## AlCuNi (No. 164)
DFT-r2SCAN results
volume: 11.7 Å³/atom